Computed values

Q: What does WC give for Ag3PtAlGa (Pm) (remark: doubtful: it includes the strain energy of another functional's geometry)?
A: The ΔE_mix vs. Pmc21 Ag4AlGa and Pmc21 Pt4AlGa is -41.05 meV atom⁻¹.